First-principles data

1. Ti6BiS8 (space group P-6, no. 174): DFT (r2SCAN) density 4.66 g/cm³, energy above competing phases 101 meV/atom, cohesive energy 5.05 eV/atom, states at Fermi level 0.39 per eV per atom
2. (H3O)Co2F7·2H2O (space group Cm): r²SCAN+rVV10 cohesive energy 3.77 eV/atom
3. ScHf2TiN5 (space group Cm): DFT (r2SCAN) energy of formation -1.87 eV per atom
4. RhDySi (space group I41md, no. 109): DFT (r2SCAN) energy of formation -1.05 eV per atom
5. GaCo4Mn2Sb (space group P4/mmm, no. 123): DFT (r2SCAN) energy of formation -0.20 eV per atom
6. double perovskite RuNiNd2O6: r²SCAN+U volume 12.1 Å³ per atom
7. K2CoH7 (space group P42nm): DFT (r2SCAN) volume 12.8 Å³ per atom
8. chalcopyrite InAgSe2 (space group I-42d, no. 122): HSE06+D3 energy of formation -0.48 eV per atom [experiment: formation enthalpy -241.8 kJ/mol, or -0.6265 eV/atom]
9. Mg3P2 (space group P-3m1): r²SCAN+rVV10 net moment 0.00 μB per atom
10. CsMgAuSe2 (space group Cccm): DFT (r2SCAN) density 5.56 g/cm³, energy above competing phases 6 meV/atom, cohesive energy 3.32 eV/atom
11. Bi4Pd3Nd3 (space group I-43d, no. 220): DFT (r2SCAN) (remark: 4f moments left out) net moment 0.00 μB per atom
12. LiMoF4 (space group C2/m): DFT (r2SCAN) net moment 0.00 μB per atom
13. Nb4NiSi (space group P4/mcc): DFT (PBE) volume 16.1 Å³ per atom
14. Rh8Ni12V3B6 (space group Fm-3m, no. 225): DFT (r2SCAN) net moment 0.00 μB per atom
15. MnNaF5 (space group C2/m, no. 12): DFT (r2SCAN) energy of formation -2.79 eV per atom
16. Cu2TiMg (space group I4/mmm, no. 139): DFT (r2SCAN) net moment 0.03 μB per atom
17. Sr2Bi3 (space group Pnna): DFT (PBE) density 7.36 g/cm³, energy above competing phases -12 meV/atom, cohesive energy 2.87 eV/atom, states at Fermi level 0.31 per eV per atom
18. AlLaH6 (space group R-3m, no. 166): DFT (r2SCAN) volume 9.7 Å³ per atom
19. LaTaO4 (space group C2/c): hybrid DFT (HSE06) theoretical band gap 4.38 eV
20. MoErO4 (space group P4/nmm, no. 129): DFT (r2SCAN) volume 13.0 Å³ per atom
21. MnSr2SbO6 (space group I4/mmm, no. 139): DFT (r2SCAN) density 5.99 g/cm³, energy above competing phases 17 meV/atom, cohesive energy 5.11 eV/atom, states at Fermi level 0.09 per eV per atom
22. SrCo2P2 (space group I4/mmm): DFT (PBEsol) energy of formation -0.91 eV per atom
23. KCrO5S (space group C2/c, no. 15): r²SCAN+U volume 13.3 Å³ per atom
24. V(OH)3 (space group Cc): DFT (r2SCAN) density 3.21 g/cm³, energy above competing phases 33 meV/atom, cohesive energy 4.48 eV/atom